Simulation summary

crystal  case  functional  remark  formation energy E$_f$ with respect to gaseous H$_2$O, CH$_4$ and H$_2$ [eV]
COOH adsorbed on the (111) face of rhodium already covered with 1.3 cyclopentadienyl ligands per square nanometer  periodic surface cell of 1.57 square nanometres  optB88-vdW//rev-vdW-DF2  the same calculation in rev-vdW-DF2 missed its lab check on clean surfaces  1.00